Calculated properties

Sc6Au5Ga (space group #65)
functional: DFT (r2SCAN)
C_abs/V of a small sphere in water (400–700 nm): 22 μm²/μm³
C_abs/V of a small sphere in water (700–1350 nm): 9.1 μm²/μm³

La5PdIn4 (space group P4/mmm)
functional: DFT (r2SCAN)
C_abs/V of a small sphere in water (400–700 nm): 19 μm²/μm³
C_abs/V of a small sphere in water (700–1350 nm): 5.6 μm²/μm³

LaTc4Ge2 (space group Cmmm)
functional: DFT (r2SCAN)
C_abs/V of a small sphere in water (400–700 nm): 6.5 μm²/μm³
C_abs/V of a small sphere in water (700–1350 nm): 3.9 μm²/μm³

CuAgAuZn3 (space group P21/m)
functional: DFT (r2SCAN)
C_abs/V of a small sphere in water (400–700 nm): 15 μm²/μm³
C_abs/V of a small sphere in water (700–1350 nm): 1.9 μm²/μm³